Relaxed structures from a DFT study of a neutral Sb atom on As's site in clean AlAs(001)-c(4×4)β

They can include metastable forms and reference structures, such as a clean host or a free molecule. Learned potentials proposed many of the starting structures, and made any amorphous part.

A slab (Al48As61H12Sb), relaxed in r2SCAN+rVV10 with the first 28 atoms held:
122
Lattice="11.331 0 0 0 11.331 0 0 0 32.5" pbc="T T F"
H 3.426 0.594 6
H 9.092 0.594 6
H 5.072 2.239 6
H 10.737 2.239 6
H 0.594 3.426 6
H 6.259 3.426 6
H 3.426 6.259 6
H 9.092 6.259 6
H 5.072 7.904 6
H 10.737 7.904 6
H 0.594 9.092 6
H 6.259 9.092 6
As 4.249 1.416 6.994
As 9.915 1.416 6.994
As 1.416 4.249 6.994
As 7.082 4.249 6.994
As 4.249 7.082 6.994
As 9.915 7.082 6.994
As 1.416 9.915 6.994
As 7.082 9.915 6.994
Al 0 0 8.41
Al 5.665 0 8.41
Al 2.833 2.833 8.41
Al 8.498 2.833 8.41
Al 0 5.665 8.41
Al 5.665 5.665 8.41
Al 2.833 8.498 8.41
Al 8.498 8.498 8.41
As 1.43 1.381 9.826
As 7.095 1.381 9.829
As 4.214 4.262 9.831
As 9.88 4.262 9.824
As 1.429 7.047 9.829
As 7.095 7.047 9.824
As 4.214 9.928 9.824
As 9.88 9.928 9.831
Al 5.638 2.802 11.219
Al 11.302 2.805 11.211
Al 5.636 8.47 11.209
Al 11.304 8.469 11.219
Al 2.771 5.606 11.28
Al 8.438 5.605 11.27
Al 2.773 11.27 11.272
Al 8.437 11.272 11.28
As 4.215 1.376 12.643
As 9.882 1.389 12.643
As 9.877 7.044 12.641
As 4.219 7.053 12.641
As 1.355 4.193 12.682
As 7.032 4.197 12.68
As 1.367 9.861 12.682
As 7.022 9.855 12.679
Al 2.792 2.778 14.072
Al 8.469 2.793 14.082
Al 5.621 5.635 14.073
Al 11.271 5.624 14.082
Al 8.457 8.444 14.074
Al 2.807 8.455 14.082
Al 5.611 11.285 14.082
Al 11.287 11.301 14.073
As 1.377 1.371 15.502
As 7.043 1.37 15.477
As 4.204 4.209 15.472
As 9.867 4.211 15.524
As 1.376 7.037 15.477
As 7.041 7.036 15.505
As 4.206 9.873 15.524
As 9.869 9.875 15.472
Al 5.616 2.784 16.879
Al 11.298 2.787 16.932
Al 2.78 5.612 16.886
Al 8.443 5.628 16.943
Al 5.633 8.447 16.936
Al 11.296 8.467 16.881
Al 2.783 11.293 16.939
Al 8.463 11.292 16.888
As 9.878 1.344 18.328
As 4.206 1.407 18.33
As 1.405 4.204 18.335
As 7.012 4.175 18.325
As 4.178 7.014 18.32
As 9.898 7.066 18.318
As 1.342 9.875 18.333
As 7.063 9.896 18.324
Al 8.45 2.762 19.722
Al 5.54 5.542 19.73
Al 11.31 5.632 19.721
Al 2.764 8.448 19.722
Al 8.532 8.53 19.733
Al 5.631 11.312 19.721
Al 2.795 2.793 19.8
Al 11.29 11.292 19.798
As 7.034 7.033 20.943
As 9.936 4.143 21.073
As 4.142 9.936 21.073
As 1.378 1.378 21.19
As 7.045 1.366 21.187
As 1.367 7.044 21.187
As 4.179 4.179 21.318
As 9.901 9.901 21.303
Al 8.453 5.613 22.27
Al 5.615 8.454 22.269
Al 11.295 2.787 22.636
Al 2.787 11.295 22.637
Al 8.551 0.14 22.69
Al 5.543 2.595 22.685
Al 2.595 5.542 22.686
Al 0.14 8.551 22.689
As 7.137 4.255 23.795
As 9.766 6.983 23.784
As 4.256 7.137 23.793
As 6.983 9.767 23.786
As 4.125 1.298 24.205
As 9.996 1.42 24.203
As 1.298 4.124 24.206
As 1.42 9.996 24.204
As 8.902 3.34 25.283
As 10.703 5.213 25.283
As 8.062 8.061 25.255
As 3.34 8.9 25.283
As 5.212 10.703 25.284
Sb 6.111 6.111 25.411

A slab (Al48As61H12Sb), relaxed in r2SCAN+rVV10 with the first 28 atoms held:
122
Lattice="11.331 0 0 0 11.331 0 0 0 32.5" pbc="T T F"
H 3.426 0.594 6
H 9.092 0.594 6
H 5.072 2.239 6
H 10.737 2.239 6
H 0.594 3.426 6
H 6.259 3.426 6
H 3.426 6.259 6
H 9.092 6.259 6
H 5.072 7.904 6
H 10.737 7.904 6
H 0.594 9.092 6
H 6.259 9.092 6
As 4.249 1.416 6.994
As 9.915 1.416 6.994
As 1.416 4.249 6.994
As 7.082 4.249 6.994
As 4.249 7.082 6.994
As 9.915 7.082 6.994
As 1.416 9.915 6.994
As 7.082 9.915 6.994
Al 0 0 8.41
Al 5.665 0 8.41
Al 2.833 2.833 8.41
Al 8.498 2.833 8.41
Al 0 5.665 8.41
Al 5.665 5.665 8.41
Al 2.833 8.498 8.41
Al 8.498 8.498 8.41
As 1.43 1.381 9.825
As 7.095 1.381 9.829
As 4.214 4.262 9.831
As 9.88 4.262 9.824
As 1.429 7.047 9.829
As 7.095 7.047 9.824
As 4.214 9.928 9.824
As 9.88 9.928 9.83
Al 5.637 2.803 11.22
Al 11.302 2.804 11.211
Al 5.637 8.47 11.209
Al 11.303 8.469 11.22
Al 2.771 5.605 11.28
Al 8.438 5.605 11.27
Al 2.773 11.27 11.272
Al 8.437 11.271 11.28
As 4.214 1.377 12.643
As 9.883 1.388 12.642
As 9.877 7.044 12.641
As 4.22 7.053 12.64
As 1.355 4.192 12.681
As 7.03 4.198 12.68
As 1.367 9.861 12.682
As 7.022 9.855 12.679
Al 2.791 2.778 14.074
Al 8.468 2.792 14.079
Al 5.621 5.636 14.076
Al 11.272 5.624 14.08
Al 8.457 8.443 14.075
Al 2.808 8.454 14.08
Al 5.611 11.285 14.081
Al 11.287 11.301 14.074
As 1.377 1.371 15.504
As 7.043 1.37 15.475
As 4.203 4.21 15.473
As 9.866 4.211 15.52
As 1.377 7.036 15.475
As 7.042 7.037 15.51
As 4.206 9.872 15.522
As 9.868 9.874 15.473
Al 5.617 2.784 16.877
Al 11.293 2.787 16.931
Al 2.778 5.611 16.888
Al 8.446 5.625 16.943
Al 5.632 8.451 16.939
Al 11.298 8.466 16.879
Al 2.784 11.291 16.938
Al 8.462 11.294 16.888
As 9.875 1.345 18.33
As 4.207 1.407 18.327
As 1.397 4.203 18.335
As 7.015 4.17 18.324
As 4.176 7.015 18.32
As 9.907 7.059 18.317
As 1.341 9.875 18.331
As 7.062 9.903 18.327
Al 8.448 2.758 19.731
Al 5.544 5.542 19.722
Al 11.312 5.629 19.735
Al 2.759 8.448 19.723
Al 8.539 8.528 19.719
Al 5.633 11.325 19.729
Al 2.785 2.785 19.792
Al 11.292 11.294 19.797
As 7.046 7.031 20.926
As 9.933 4.136 21.086
As 4.136 9.944 21.065
As 1.376 1.376 21.198
As 7.043 1.376 21.214
As 1.372 7.042 21.201
As 4.17 4.175 21.293
As 9.903 9.896 21.291
Al 5.624 8.464 22.235
Al 8.448 5.611 22.274
Al 2.784 11.288 22.645
Al 8.559 0.12 22.69
Al 5.517 2.617 22.691
Al 11.294 2.785 22.654
Al 2.621 5.538 22.687
Al 0.132 8.553 22.694
As 7.043 4.347 23.804
As 9.753 6.989 23.788
As 4.318 7.118 23.772
As 6.979 9.755 23.778
As 4.118 1.295 24.213
As 10.043 1.344 24.198
As 1.311 4.134 24.203
As 1.447 9.961 24.218
As 6.1 6.158 25.218
As 7.945 7.96 25.216
As 10.81 5.326 25.324
As 3.383 8.865 25.278
As 5.22 10.697 25.279
Sb 8.877 3.334 25.473

A slab (Al48As61H12Sb), relaxed in r2SCAN+rVV10 with the first 28 atoms held:
122
Lattice="11.331 0 0 0 11.331 0 0 0 32.5" pbc="T T F"
H 3.426 0.594 6
H 9.092 0.594 6
H 5.072 2.239 6
H 10.737 2.239 6
H 0.594 3.426 6
H 6.259 3.426 6
H 3.426 6.259 6
H 9.092 6.259 6
H 5.072 7.904 6
H 10.737 7.904 6
H 0.594 9.092 6
H 6.259 9.092 6
As 4.249 1.416 6.994
As 9.915 1.416 6.994
As 1.416 4.249 6.994
As 7.082 4.249 6.994
As 4.249 7.082 6.994
As 9.915 7.082 6.994
As 1.416 9.915 6.994
As 7.082 9.915 6.994
Al 0 0 8.41
Al 5.665 0 8.41
Al 2.833 2.833 8.41
Al 8.498 2.833 8.41
Al 0 5.665 8.41
Al 5.665 5.665 8.41
Al 2.833 8.498 8.41
Al 8.498 8.498 8.41
As 1.429 1.382 9.825
As 7.095 1.381 9.829
As 4.214 4.262 9.831
As 9.88 4.262 9.824
As 1.43 7.047 9.829
As 7.095 7.047 9.824
As 4.214 9.928 9.824
As 9.88 9.928 9.831
Al 5.637 2.802 11.219
Al 11.302 2.805 11.211
Al 5.637 8.47 11.209
Al 11.303 8.469 11.219
Al 2.772 5.606 11.281
Al 8.439 5.606 11.269
Al 2.773 11.27 11.272
Al 8.437 11.272 11.281
As 4.213 1.376 12.643
As 9.883 1.389 12.643
As 9.877 7.044 12.641
As 4.22 7.053 12.641
As 1.355 4.193 12.682
As 7.032 4.198 12.678
As 1.367 9.861 12.681
As 7.022 9.855 12.68
Al 2.791 2.777 14.074
Al 8.468 2.795 14.08
Al 5.623 5.635 14.073
Al 11.272 5.625 14.082
Al 8.458 8.444 14.076
Al 2.807 8.455 14.081
Al 5.61 11.284 14.082
Al 11.287 11.3 14.073
As 1.375 1.37 15.504
As 7.042 1.372 15.473
As 4.206 4.209 15.47
As 9.866 4.213 15.522
As 1.377 7.038 15.476
As 7.044 7.035 15.508
As 4.205 9.871 15.524
As 9.869 9.875 15.473
Al 5.617 2.785 16.88
Al 11.291 2.785 16.931
Al 2.783 5.61 16.883
Al 8.449 5.631 16.948
Al 5.631 8.445 16.936
Al 11.299 8.468 16.882
Al 2.782 11.291 16.94
Al 8.462 11.296 16.884
As 9.869 1.347 18.333
As 4.206 1.406 18.329
As 1.403 4.202 18.325
As 7.015 4.175 18.325
As 4.178 7.01 18.321
As 9.908 7.067 18.325
As 1.34 9.875 18.337
As 7.063 9.899 18.317
Al 8.444 2.766 19.734
Al 5.546 5.54 19.731
Al 11.328 5.631 19.725
Al 2.762 8.443 19.723
Al 8.537 8.543 19.726
Al 5.631 11.31 19.719
Al 2.783 2.787 19.791
Al 11.283 11.293 19.8
As 7.04 7.047 20.928
As 9.95 4.142 21.073
As 4.138 9.934 21.069
As 1.372 1.375 21.192
As 7.035 1.363 21.2
As 1.38 7.039 21.204
As 4.17 4.171 21.303
As 9.897 9.908 21.311
Al 8.497 5.658 22.243
Al 5.63 8.47 22.26
Al 11.305 2.794 22.648
Al 2.754 11.258 22.635
Al 8.558 0.156 22.709
Al 5.441 2.517 22.67
Al 2.63 5.543 22.702
Al 0.13 8.543 22.696
As 9.766 6.998 23.809
As 4.325 7.13 23.806
As 6.974 9.786 23.794
Sb 7.084 4.276 23.949
As 4.053 1.258 24.219
As 10.032 1.413 24.222
As 1.322 4.13 24.209
As 1.417 9.957 24.218
As 7.979 8.026 25.245
As 10.771 5.255 25.316
As 3.347 8.865 25.285
As 5.189 10.693 25.293
As 9.058 3.329 25.447
As 6.082 6.31 25.362

A slab (Al48As61H12Sb), relaxed in r2SCAN+rVV10 with the first 28 atoms held:
122
Lattice="11.331 0 0 0 11.331 0 0 0 32.5" pbc="T T F"
H 3.426 0.594 6
H 9.092 0.594 6
H 5.072 2.239 6
H 10.737 2.239 6
H 0.594 3.426 6
H 6.259 3.426 6
H 3.426 6.259 6
H 9.092 6.259 6
H 5.072 7.904 6
H 10.737 7.904 6
H 0.594 9.092 6
H 6.259 9.092 6
As 4.249 1.416 6.994
As 9.915 1.416 6.994
As 1.416 4.249 6.994
As 7.082 4.249 6.994
As 4.249 7.082 6.994
As 9.915 7.082 6.994
As 1.416 9.915 6.994
As 7.082 9.915 6.994
Al 0 0 8.41
Al 5.665 0 8.41
Al 2.833 2.833 8.41
Al 8.498 2.833 8.41
Al 0 5.665 8.41
Al 5.665 5.665 8.41
Al 2.833 8.498 8.41
Al 8.498 8.498 8.41
As 1.429 1.382 9.825
As 7.095 1.382 9.829
As 4.214 4.262 9.83
As 9.88 4.263 9.824
As 1.43 7.047 9.829
As 7.095 7.047 9.823
As 4.214 9.928 9.824
As 9.88 9.928 9.831
Al 5.637 2.803 11.219
Al 11.301 2.805 11.211
Al 5.637 8.47 11.209
Al 11.304 8.469 11.219
Al 2.771 5.605 11.28
Al 8.438 5.605 11.269
Al 2.772 11.27 11.272
Al 8.437 11.272 11.28
As 4.213 1.377 12.642
As 9.882 1.389 12.643
As 9.877 7.043 12.64
As 4.22 7.053 12.64
As 1.355 4.193 12.682
As 7.032 4.199 12.68
As 1.367 9.86 12.682
As 7.022 9.855 12.679
Al 2.791 2.778 14.074
Al 8.468 2.795 14.082
Al 5.623 5.636 14.075
Al 11.271 5.624 14.081
Al 8.458 8.443 14.074
Al 2.807 8.453 14.081
Al 5.609 11.286 14.08
Al 11.287 11.3 14.073
As 1.377 1.369 15.502
As 7.04 1.372 15.474
As 4.205 4.21 15.471
As 9.868 4.212 15.524
As 1.376 7.036 15.476
As 7.043 7.038 15.508
As 4.205 9.873 15.522
As 9.868 9.874 15.472
Al 5.614 2.784 16.879
Al 11.296 2.785 16.931
Al 2.782 5.611 16.886
Al 8.446 5.63 16.945
Al 5.635 8.454 16.937
Al 11.299 8.467 16.88
Al 2.78 11.289 16.94
Al 8.459 11.294 16.884
As 9.874 1.341 18.325
As 4.204 1.402 18.329
As 1.41 4.194 18.332
As 7.012 4.174 18.322
As 4.175 7.023 18.315
As 9.905 7.068 18.32
As 1.339 9.874 18.339
As 7.06 9.907 18.328
Al 8.446 2.756 19.721
Al 5.541 5.55 19.717
Al 11.324 5.629 19.714
Al 2.766 8.452 19.73
Al 8.538 8.542 19.727
Al 5.626 11.32 19.734
Al 2.79 2.775 19.803
Al 11.28 11.288 19.801
As 7.038 7.047 20.919
As 9.943 4.138 21.055
As 4.136 9.946 21.091
As 1.365 1.363 21.202
As 7.04 1.374 21.204
As 1.379 7.033 21.191
As 4.181 4.179 21.29
As 9.898 9.901 21.32
Al 8.48 5.638 22.229
Al 5.62 8.456 22.259
Al 11.281 2.786 22.638
Al 8.537 0.138 22.71
Al 5.57 2.663 22.693
Al 2.616 5.522 22.682
Al 0.139 8.528 22.693
Al 2.742 11.262 22.666
As 7.141 4.349 23.771
As 9.771 6.969 23.784
As 4.34 7.064 23.781
As 6.98 9.735 23.812
As 9.955 1.457 24.218
As 1.3 4.114 24.199
As 1.451 9.891 24.238
Sb 4.074 1.371 24.471
As 6.153 6.116 25.215
As 7.974 7.93 25.216
As 8.868 3.392 25.287
As 10.711 5.215 25.285
As 3.364 8.756 25.312
As 5.267 10.496 25.424

A slab (Al48As61H12Sb), relaxed in r2SCAN+rVV10 with the first 28 atoms held:
122
Lattice="11.331 0 0 0 11.331 0 0 0 32.5" pbc="T T F"
H 3.426 0.594 6
H 9.092 0.594 6
H 5.072 2.239 6
H 10.737 2.239 6
H 0.594 3.426 6
H 6.259 3.426 6
H 3.426 6.259 6
H 9.092 6.259 6
H 5.072 7.904 6
H 10.737 7.904 6
H 0.594 9.092 6
H 6.259 9.092 6
As 4.249 1.416 6.994
As 9.915 1.416 6.994
As 1.416 4.249 6.994
As 7.082 4.249 6.994
As 4.249 7.082 6.994
As 9.915 7.082 6.994
As 1.416 9.915 6.994
As 7.082 9.915 6.994
Al 0 0 8.41
Al 5.665 0 8.41
Al 2.833 2.833 8.41
Al 8.498 2.833 8.41
Al 0 5.665 8.41
Al 5.665 5.665 8.41
Al 2.833 8.498 8.41
Al 8.498 8.498 8.41
As 1.43 1.381 9.824
As 7.095 1.381 9.83
As 4.214 4.262 9.832
As 9.88 4.262 9.824
As 1.43 7.047 9.83
As 7.095 7.047 9.82
As 4.214 9.928 9.824
As 9.88 9.928 9.832
Al 5.637 2.802 11.222
Al 11.302 2.804 11.21
Al 5.639 8.468 11.206
Al 11.304 8.469 11.222
Al 2.771 5.605 11.282
Al 8.436 5.607 11.267
Al 2.772 11.27 11.271
Al 8.438 11.272 11.282
As 4.212 1.375 12.644
As 9.884 1.39 12.644
As 9.873 7.044 12.64
As 4.224 7.052 12.639
As 1.353 4.19 12.682
As 7.031 4.202 12.678
As 1.369 9.863 12.683
As 7.023 9.851 12.678
Al 2.789 2.776 14.076
Al 8.471 2.801 14.078
Al 5.621 5.635 14.079
Al 11.264 5.622 14.077
Al 8.458 8.444 14.079
Al 2.815 8.456 14.078
Al 5.608 11.277 14.078
Al 11.289 11.303 14.076
As 1.377 1.371 15.512
As 7.042 1.371 15.455
As 4.202 4.208 15.474
As 9.865 4.213 15.532
As 1.377 7.036 15.455
As 7.042 7.036 15.516
As 4.208 9.87 15.532
As 9.871 9.876 15.474
Al 5.615 2.767 16.867
Al 11.295 2.787 16.943
Al 2.763 5.61 16.874
Al 11.315 8.467 16.867
Al 2.783 11.29 16.95
Al 8.463 11.31 16.874
Al 8.442 5.631 16.957
Al 5.636 8.446 16.951
As 9.876 1.341 18.34
As 4.204 1.408 18.34
As 7.008 4.146 18.314
As 1.406 4.202 18.345
As 4.149 7.01 18.309
As 9.932 7.069 18.309
As 1.339 9.874 18.345
As 7.067 9.929 18.315
Al 8.445 2.753 19.741
Al 5.451 5.453 19.682
Al 11.323 5.635 19.741
Al 2.755 8.442 19.741
Al 8.627 8.624 19.682
Al 5.633 11.325 19.741
Al 2.778 2.776 19.82
Al 11.3 11.301 19.82
Sb 7.04 7.038 20.958
As 9.975 4.103 21.078
As 4.102 9.975 21.078
As 1.374 1.373 21.227
As 7.039 1.373 21.225
As 1.374 7.038 21.225
As 4.148 4.148 21.346
As 9.93 9.93 21.347
Al 8.552 5.526 22.366
Al 5.527 8.552 22.364
Al 8.543 0.144 22.733
Al 5.536 2.602 22.732
Al 11.301 2.778 22.678
Al 2.602 5.534 22.732
Al 0.145 8.542 22.732
Al 2.777 11.3 22.679
As 7.112 4.292 23.867
As 9.785 6.966 23.866
As 4.293 7.112 23.865
As 6.966 9.785 23.867
As 4.116 1.299 24.251
As 9.962 1.447 24.251
As 1.299 4.116 24.252
As 1.447 9.961 24.251
As 6.133 6.134 25.255
As 7.945 7.945 25.257
As 8.882 3.361 25.371
As 10.717 5.197 25.372
As 3.362 8.881 25.37
As 5.196 10.717 25.371

A slab (Al48As61H12Sb), relaxed in r2SCAN+rVV10 with the first 28 atoms held:
122
Lattice="11.331 0 0 0 11.331 0 0 0 32.5" pbc="T T F"
H 3.426 0.594 6
H 9.092 0.594 6
H 5.072 2.239 6
H 10.737 2.239 6
H 0.594 3.426 6
H 6.259 3.426 6
H 3.426 6.259 6
H 9.092 6.259 6
H 5.072 7.904 6
H 10.737 7.904 6
H 0.594 9.092 6
H 6.259 9.092 6
As 4.249 1.416 6.994
As 9.915 1.416 6.994
As 1.416 4.249 6.994
As 7.082 4.249 6.994
As 4.249 7.082 6.994
As 9.915 7.082 6.994
As 1.416 9.915 6.994
As 7.082 9.915 6.994
Al 0 0 8.41
Al 5.665 0 8.41
Al 2.833 2.833 8.41
Al 8.498 2.833 8.41
Al 0 5.665 8.41
Al 5.665 5.665 8.41
Al 2.833 8.498 8.41
Al 8.498 8.498 8.41
As 1.429 1.382 9.826
As 7.095 1.382 9.829
As 4.214 4.262 9.828
As 9.88 4.263 9.825
As 1.43 7.047 9.829
As 7.095 7.047 9.824
As 4.214 9.928 9.825
As 9.88 9.928 9.83
Al 5.636 2.804 11.218
Al 11.302 2.805 11.213
Al 5.637 8.47 11.21
Al 11.303 8.47 11.219
Al 2.773 5.604 11.278
Al 8.438 5.606 11.271
Al 2.773 11.271 11.273
Al 8.438 11.272 11.279
As 4.213 1.38 12.642
As 9.882 1.388 12.644
As 4.221 7.05 12.639
As 9.878 7.046 12.641
As 1.359 4.192 12.681
As 7.028 4.199 12.678
As 1.366 9.861 12.682
As 7.024 9.856 12.68
Al 2.79 2.777 14.078
Al 8.463 2.793 14.078
Al 5.622 5.636 14.078
Al 11.277 5.627 14.077
Al 2.806 8.449 14.077
Al 8.459 8.446 14.077
Al 5.613 11.291 14.078
Al 11.286 11.3 14.076
As 1.374 1.369 15.507
As 7.043 1.371 15.48
As 4.204 4.21 15.476
As 9.867 4.213 15.507
As 1.377 7.037 15.48
As 7.044 7.039 15.51
As 4.207 9.873 15.507
As 9.869 9.876 15.479
Al 5.614 2.785 16.885
Al 11.279 2.786 16.924
Al 2.78 5.61 16.892
Al 8.461 5.631 16.936
Al 5.635 8.466 16.929
Al 11.3 8.468 16.889
Al 2.782 11.275 16.931
Al 8.464 11.296 16.896
As 9.878 1.342 18.344
As 4.205 1.381 18.318
As 1.379 4.203 18.324
As 7.04 4.17 18.31
As 4.173 7.042 18.305
As 9.905 7.069 18.329
As 1.339 9.876 18.349
As 7.067 9.903 18.335
Al 2.716 2.714 19.749
Al 8.452 2.758 19.744
Al 5.614 5.615 19.666
Al 11.311 5.633 19.741
Al 2.76 8.45 19.743
Al 8.552 8.55 19.746
Al 5.631 11.313 19.741
Al 11.284 11.286 19.827
As 7.066 7.065 20.955
As 9.937 4.141 21.091
As 4.14 9.938 21.091
As 7.065 1.345 21.217
As 1.354 1.354 21.246
As 1.346 7.063 21.217
As 9.905 9.905 21.338
Sb 4.178 4.179 21.375
Al 8.456 5.614 22.28
Al 5.613 8.456 22.279
Al 8.557 0.128 22.731
Al 11.281 2.805 22.684
Al 0.128 8.556 22.73
Al 2.803 11.28 22.684
Al 5.627 2.509 22.827
Al 2.509 5.627 22.829
As 7.125 4.309 23.845
As 9.746 6.976 23.824
As 4.309 7.125 23.845
As 6.974 9.746 23.824
As 4.153 1.238 24.293
As 9.951 1.464 24.253
As 1.238 4.154 24.296
As 1.464 9.95 24.254
As 7.939 7.939 25.248
As 6.121 6.122 25.254
As 8.858 3.384 25.361
As 10.652 5.24 25.372
As 3.383 8.857 25.362
As 5.239 10.653 25.369

A slab (Al48As61H12Sb), relaxed in r2SCAN+rVV10 with the first 28 atoms held:
122
Lattice="11.331 0 0 0 11.331 0 0 0 32.5" pbc="T T F"
H 3.426 0.594 6
H 9.092 0.594 6
H 5.072 2.239 6
H 10.737 2.239 6
H 0.594 3.426 6
H 6.259 3.426 6
H 3.426 6.259 6
H 9.092 6.259 6
H 5.072 7.904 6
H 10.737 7.904 6
H 0.594 9.092 6
H 6.259 9.092 6
As 4.249 1.416 6.994
As 9.915 1.416 6.994
As 1.416 4.249 6.994
As 7.082 4.249 6.994
As 4.249 7.082 6.994
As 9.915 7.082 6.994
As 1.416 9.915 6.994
As 7.082 9.915 6.994
Al 0 0 8.41
Al 5.665 0 8.41
Al 2.833 2.833 8.41
Al 8.498 2.833 8.41
Al 0 5.665 8.41
Al 5.665 5.665 8.41
Al 2.833 8.498 8.41
Al 8.498 8.498 8.41
As 1.429 1.382 9.826
As 7.095 1.381 9.83
As 4.214 4.262 9.832
As 9.88 4.262 9.821
As 1.43 7.047 9.829
As 7.095 7.047 9.824
As 4.214 9.928 9.822
As 9.88 9.928 9.832
Al 5.637 2.802 11.221
Al 11.3 2.806 11.21
Al 5.636 8.47 11.209
Al 11.304 8.469 11.221
Al 2.772 5.606 11.282
Al 8.44 5.604 11.267
Al 2.774 11.27 11.27
Al 8.437 11.272 11.282
As 4.213 1.375 12.643
As 9.881 1.393 12.643
As 9.878 7.04 12.639
As 4.22 7.055 12.642
As 1.351 4.194 12.682
As 7.036 4.197 12.677
As 1.37 9.862 12.682
As 7.02 9.855 12.681
Al 2.786 2.775 14.069
Al 8.467 2.794 14.086
Al 5.629 5.637 14.07
Al 11.271 5.626 14.086
Al 8.456 8.437 14.07
Al 2.809 8.456 14.085
Al 5.609 11.284 14.085
Al 11.29 11.307 14.069
As 1.376 1.372 15.51
As 7.039 1.371 15.48
As 4.206 4.208 15.452
As 9.866 4.213 15.53
As 1.377 7.04 15.48
As 7.044 7.035 15.514
As 4.205 9.874 15.532
As 9.871 9.873 15.452
Al 5.598 2.785 16.873
Al 11.294 2.789 16.941
Al 2.796 5.608 16.872
Al 5.634 8.449 16.946
Al 11.298 8.484 16.874
Al 8.465 11.278 16.872
Al 8.447 5.627 16.955
Al 2.781 11.293 16.951
As 9.876 1.316 18.317
As 4.2 1.409 18.344
As 1.431 4.202 18.322
As 6.988 4.174 18.317
As 4.173 7.013 18.323
As 9.904 7.09 18.312
As 7.065 9.905 18.329
As 1.338 9.878 18.35
Al 8.372 2.682 19.677
Al 5.53 5.54 19.74
Al 0.063 5.707 19.678
Al 2.77 8.452 19.736
Al 8.54 8.547 19.741
Al 5.625 11.311 19.736
Al 2.786 2.788 19.825
Al 11.287 11.295 19.826
As 7.01 7.068 20.926
Sb 9.971 4.107 21.138
As 4.144 9.934 21.077
As 7.015 1.348 21.231
As 1.395 1.352 21.238
As 1.4 7.063 21.231
As 4.169 4.18 21.333
As 9.898 9.909 21.333
Al 8.369 5.706 22.343
Al 5.61 8.47 22.276
Al 8.549 0.142 22.733
Al 5.526 2.616 22.723
Al 2.605 5.527 22.734
Al 0.131 8.552 22.723
Al 2.811 11.267 22.66
Al 0.061 2.687 22.832
As 9.731 7.013 23.85
As 4.319 7.108 23.818
As 6.97 9.76 23.82
As 7.063 4.346 23.854
As 4.116 1.294 24.234
As 1.454 9.962 24.233
As 9.923 1.411 24.336
As 1.337 4.154 24.337
As 8.846 3.403 25.334
As 10.676 5.235 25.334
As 6.099 6.163 25.289
As 7.918 7.979 25.289
As 3.377 8.865 25.316
As 5.211 10.701 25.317

A slab (Al48As61H12Sb), relaxed in r2SCAN+rVV10 with the first 28 atoms held:
122
Lattice="11.331 0 0 0 11.331 0 0 0 32.5" pbc="T T F"
H 3.426 0.594 6
H 9.092 0.594 6
H 5.072 2.239 6
H 10.737 2.239 6
H 0.594 3.426 6
H 6.259 3.426 6
H 3.426 6.259 6
H 9.092 6.259 6
H 5.072 7.904 6
H 10.737 7.904 6
H 0.594 9.092 6
H 6.259 9.092 6
As 4.249 1.416 6.994
As 9.915 1.416 6.994
As 1.416 4.249 6.994
As 7.082 4.249 6.994
As 4.249 7.082 6.994
As 9.915 7.082 6.994
As 1.416 9.915 6.994
As 7.082 9.915 6.994
Al 0 0 8.41
Al 5.665 0 8.41
Al 2.833 2.833 8.41
Al 8.498 2.833 8.41
Al 0 5.665 8.41
Al 5.665 5.665 8.41
Al 2.833 8.498 8.41
Al 8.498 8.498 8.41
As 1.429 1.382 9.827
As 7.095 1.381 9.826
As 4.214 4.262 9.831
As 9.88 4.263 9.824
As 1.43 7.047 9.827
As 7.095 7.047 9.825
As 4.214 9.928 9.824
As 9.88 9.928 9.831
Al 5.639 2.801 11.218
Al 11.302 2.806 11.213
Al 5.636 8.47 11.211
Al 11.305 8.468 11.219
Al 2.771 5.606 11.279
Al 8.439 5.605 11.271
Al 2.773 11.27 11.273
Al 8.436 11.274 11.278
As 4.218 1.375 12.642
As 9.879 1.39 12.642
As 9.879 7.044 12.641
As 4.218 7.053 12.641
As 1.355 4.195 12.682
As 7.033 4.194 12.678
As 1.368 9.859 12.683
As 7.021 9.859 12.678
Al 2.797 2.78 14.068
Al 8.469 2.795 14.086
Al 5.62 5.63 14.07
Al 11.273 5.626 14.085
Al 8.46 8.449 14.07
Al 2.806 8.452 14.085
Al 5.61 11.284 14.086
Al 11.282 11.299 14.068
As 1.377 1.371 15.484
As 7.042 1.371 15.482
As 4.205 4.209 15.475
As 9.869 4.214 15.528
As 1.377 7.037 15.485
As 7.043 7.036 15.49
As 4.205 9.87 15.529
As 9.869 9.876 15.476
Al 5.616 2.785 16.886
Al 11.311 2.785 16.923
Al 2.781 5.608 16.896
Al 8.444 5.646 16.937
Al 5.634 8.432 16.93
Al 11.297 8.47 16.889
Al 2.767 11.293 16.93
Al 8.462 11.294 16.893
As 9.903 1.339 18.319
As 4.178 1.41 18.319
As 1.405 4.197 18.344
As 7.01 4.2 18.315
As 4.178 7.011 18.33
As 9.904 7.069 18.33
As 1.34 9.878 18.345
As 7.066 9.876 18.315
Al 8.522 2.831 19.67
Al 11.325 5.639 19.734
Al 2.754 8.439 19.734
Al 5.557 11.247 19.67
Al 2.784 2.785 19.823
Al 5.54 5.544 19.75
Al 8.539 8.534 19.75
Al 11.294 11.293 19.824
As 7.04 7.039 20.95
As 9.962 4.164 21.1
As 4.116 9.915 21.099
As 1.374 1.373 21.231
As 1.375 7.038 21.203
Sb 7.04 1.373 21.267
As 4.148 4.196 21.336
As 9.93 9.883 21.337
Al 8.442 5.608 22.281
Al 5.636 8.47 22.28
Al 11.302 2.799 22.68
Al 2.601 5.559 22.715
Al 0.147 8.517 22.714
Al 2.777 11.279 22.68
Al 8.656 0.063 22.848
Al 5.423 2.684 22.847
As 9.741 6.971 23.814
As 4.338 7.106 23.813
As 6.997 9.738 23.85
As 7.081 4.34 23.85
As 1.301 4.15 24.241
As 1.447 9.927 24.24
As 4.044 1.278 24.313
As 10.035 1.469 24.313
As 8.87 3.388 25.338
As 10.693 5.228 25.32
As 6.126 6.147 25.278
As 7.953 7.933 25.279
As 3.386 8.849 25.32
As 5.209 10.691 25.338
